Calculated properties

BaCaCuGa in R3m, no. 160 / r²SCAN+rVV10 / modulus of rigidity: 9.0 GPa / tensile modulus: 23.5 GPa / transverse contraction ratio: 0.31 / volumetric mass density: 4.03 g/cm³ / bulk modulus: 18.5 GPa / universal elastic anisotropy index: 2.5
Mo2Si4O7(PO4)4 in P-1, no. 2 / r²SCAN+U / modulus of rigidity: 29.8 GPa / tensile modulus: 68.1 GPa / transverse contraction ratio: 0.14 / volumetric mass density: 2.89 g/cm³ / bulk modulus: 26.0 GPa / universal elastic anisotropy index: 2.7
Sb2AsSe in Cm / r²SCAN+rVV10 / modulus of rigidity: 15.0 GPa / tensile modulus: 40.1 GPa / transverse contraction ratio: 0.34 / volumetric mass density: 6.33 g/cm³ / bulk modulus: 39.6 GPa / universal elastic anisotropy index: 5.7
La5Ag2In in I4/mcm / r2SCAN meta-GGA / modulus of rigidity: 14.0 GPa / tensile modulus: 37.7 GPa / transverse contraction ratio: 0.35 / volumetric mass density: 6.77 g/cm³ / bulk modulus: 40.8 GPa / universal elastic anisotropy index: 0.45
HoAl3 in R-3m, no. 166 / r2SCAN meta-GGA / modulus of rigidity: 59.3 GPa / tensile modulus: 143 GPa / transverse contraction ratio: 0.20 / volumetric mass density: 5.38 g/cm³ / bulk modulus: 79.0 GPa / universal elastic anisotropy index: 0.33 [measured: HoAl3 (hexagonal): density 5.372 g/cm³ (X-ray density)]
C2H4LiO5P in P2_1/c, no. 14 / r²SCAN+rVV10 / modulus of rigidity: 13.4 GPa / tensile modulus: 35.1 GPa / transverse contraction ratio: 0.31 / volumetric mass density: 1.99 g/cm³ / bulk modulus: 27.0 GPa / universal elastic anisotropy index: 1.1
Sc2Mn2Sn2C in C2/m, no. 12 / r2SCAN meta-GGA / modulus of rigidity: 38.6 GPa / tensile modulus: 99.7 GPa / transverse contraction ratio: 0.29 / volumetric mass density: 5.97 g/cm³ / bulk modulus: 77.9 GPa / universal elastic anisotropy index: 1.6
Lu4Ru7Ge6 in Im-3m, no. 229 / r2SCAN meta-GGA / modulus of rigidity: 86.3 GPa / tensile modulus: 220 GPa / transverse contraction ratio: 0.28 / volumetric mass density: 10.9 g/cm³ / bulk modulus: 165 GPa / universal elastic anisotropy index: 0.03